DFT results

| formula | symmetry | functional | calculated band-gap energy [eV] |
|---|---|---|---|
| Sr4SnS5 | Imm2, no. 44 | HSE06 | 1.21 |
| HgZnTe2 | I-42d, no. 122 | r2SCAN+rVV10 | 0.59 |